Ta₂MnSe₄ (space group C2/m), FM configuration | PBEsol | magnetic moment: 0.64 μB per atom
AmI₃ (space group P6₃/m) | PBEsol | bulk modulus: 20 GPa
RbNa₂MnO₄ (space group I-4), at the lattice parameters of RbNa₂ReO₄ | DD-r2SCANH | theoretical band gap: 5.07 eV
Au₂AgIn₂Sn (space group R3m), -2.4% (0001) biaxial strain | r²SCAN | volume: 22.7 Å³ per atom
Ga₂SeSTe (space group Cc), [010], [001] shear strain component = +1.5% | PBEsol | onset of strong absorption (10 per μm): 2.318 eV | reflectance at 589 nm: 30.89 % | refractive index at 589 nm: 3.487 | extinction coefficient at 589 nm: 0.224 | refractive index at 193 nm: 1.811 | extinction coefficient at 193 nm: 2.066
NaLi5S6 (space group R32) | SevenNet-0 (machine-learned potential) | lowest optical phonon at the zone centre (negative if imaginary): 77.85 cm⁻¹
BaSi2 (space group P4332), -1.5% biaxial strain in the (001) plane | r²SCAN | lowest optical phonon at the zone centre (negative if imaginary): 60.37 cm⁻¹
MnAl (space group Pm-3m), +1% (110) biaxial strain | rSCAN | density of states within about 0.2 eV of the Fermi level: 0.523 states/eV per atom | mean Fermi velocity: 5.525 10⁵ m/s | spin polarisation near the Fermi level: -39.86 % | largest spin moment on one atom: 3.219 μB; vs measured: unstrained MnAl (τ, P4/mmm): ordered moment 1.94 μB (for Mn)
Mn2C (space group I4/mcm) | PBEsol | volume: 8.4 Å³ per atom
PNi2GaO6 (space group R3) | r²SCAN | bulk modulus: 210 GPa
CrHfF₆ (space group I4/mmm), P = 9 GPa | r²SCAN | magnetic moment: 0.50 μB per atom
Cs₂La₂SSe₃ (space group P3m1) | r²SCAN (remark: without LO-TO splitting) | highest zone-center phonon: 232 cm⁻¹
VIr₄Si₅ (space group P3m1) | MACE-MPA-0 (machine-learned potential) | bulk modulus: 176 GPa
Sc₂Hg₃Sb₄ (space group P-43m), under uniaxial strain of +3.6% in the [110] direction | PBEsol (remark: doubtful: the gap is so narrow that the bands may be inverted) | hole mass (harmonic mean over directions): 0.105 m_e
Co₂Ga₃ (space group P-3m1) | SevenNet-0 (machine-learned potential) | formation energy: -0.31 eV per atom
Ta₅Mn₄Ni (space group P4/mmm), +3% equibiaxial strain in (001), other strain components zero | vdW-DF-C09 | density of states within about 0.2 eV of the Fermi level: 0.653 states/eV per atom
Mg2SnCdSe4 (space group C2/m) | GW (G0W0 from PBEsol) | theoretical band gap: 0.75 eV
Rh3NiAl6 (space group Amm2), at 8 GPa | r2SCAN+rVV10 | volume: 12.8 Å³ per atom
wurtzite CdO, under uniaxial strain of -2% in the [11-20] direction | PET-OMat-S (machine-learned potential) | energy relative to the unstrained cell: 1.404 meV/atom | uniaxial stress, positive in tension: -1.339 GPa
In₂Al₅As₄P₃ (space group R3m), P = 2 GPa | HSE06 | volume: 22.7 Å³ per atom
MgCd3S2Se2 (space group R3m) | r²SCAN | hole mass (harmonic mean over directions): 0.414 m_e
Mg₂ZnP₂ (space group Ibam) | PBEsol (remark: doubtful: the gap is so narrow that the bands may be crossed or inverted) | theoretical band gap: 0.04 eV
In₃Al₂N₂Sb₃ (space group R3m) | PBEsol | volume: 23.8 Å³ per atom
C₂₈F₁₄S₂ (space group P-1) | HSE06+D3 (remark: doubtful) | electron effective mass: 6.99 electron masses